Calculated properties

According to r2SCAN+U+rVV10, CoSiC₄O₄F₃ (Cmce) has a net spin moment of 0.0 Bohr magnetons per atom.

According to r2SCAN+rVV10, C₈H₁₆CuIN₄S₂ (C2/c) has an energy above the convex hull of 149 meV/atom, a cohesive energy per atom of 4.21 eV per atom, a density ρ of 2.08 g/cm³ and a ΔE_f with SOC of -0.148 eV per atom.

At the r2SCAN meta-GGA level, LiRhZrO₄ (lithium rhodium zirconium oxide) (Imma) shows a calculated smallest direct gap of 1.55 eV.

According to r2SCAN meta-GGA, intermetallic Cr₃Al₈ (C2/m) has an average Cr Bader charge of -0.24 e and an average Al Bader charge of 0.09 e.